Simulation summary

SnGe2Te3 (Immm) was studied in r2SCAN meta-GGA, where its E_form equals -0.07 eV per atom.